DFT results

NiAl in Pm-3m, under a constant hydrostatic pressure of 4 GPa, in tension along [100], other stresses relaxed, stress and strain counted from the hydrostatic state
functional: r²SCAN
remark: past the first instability in r2SCAN
volume strain ε$_V$ in tension at ε = 40%: 11.4 %
volume strain ε$_V$ in tension at ε = 42.5%: 12.9 %
volume strain ε$_V$ in tension at ε = 45%: 14.5 %
volume strain ε$_V$ in tension at ε = 47.5%: 16.0 %
volume strain ε$_V$ in tension at ε = 50%: 17.6 %
volume strain ε$_V$ in tension at ε = 52.5%: 19.3 %

L12 LiAl$_3$, averaged over orientations, single crystal with fully diffuse surfaces
functional: r2SCAN + a Boltzmann size-effect model
remark: not checked against measurements; its bulk resistivity comes from a calculation that missed its lab check
295 K resistivity of a 5 nm-thick film: 11.9 μΩ·cm
295 K resistivity of a 10 nm-thick film: 8.46 μΩ·cm
295 K resistivity of a 20 nm-thick film: 6.54 μΩ·cm
295 K resistivity of a 50 nm-thick film: 5.32 μΩ·cm

β-Si$_3$N$_4$, vacancy on the nitrogen sublattice adjacent to a substitutional oxygen impurity at the nitrogen site, charge +1, spin 1/2, on the N site with 3 Si at a mean 1.73 Å and the N site with 3 Si at a mean 1.74 Å, about Cs symmetry, nucleus: N with 3 Si at 1.75 to 1.77 Å, 3.89 Å from the atom with the most spin
functional: DD-PBE0 on HSE06 geometries
remark: this charge is never the stable one
isotropic hyperfine parameter A$_{iso}$ of ¹⁴N: 2.73 MHz
¹⁴N anisotropic hyperfine constant b (A∥ = a + 2b): 0.30 MHz
e²Qq/h (¹⁴N): -2.55 MHz
atomic spin population (Voronoi partitioning): 0.003 electrons

Co_5 adsorbed on NH-for-N substituted TiN(111) (the next N layer fully replaced by NH), lowest form found, unreacted with the surface
functional: RPBE
remark: the same calculation in r2SCAN+rVV10 missed its lab check; rests on an intact structure that is metastable against reacting with the surface; an idealized termination
energy gain per atom on clustering of isolated adatoms (positive if clustering is favourable): 0.19 eV
reaction energy for cluster(N) → cluster(N−1) + isolated adatom, all adsorbed: -0.80 eV
E$_{form}$ per atom (vs. bulk metal): 1.77 eV
cohesive energy per atom of the adsorbed cluster, including its bonding to the surface, vs. free atoms (positive = bound): 2.58 eV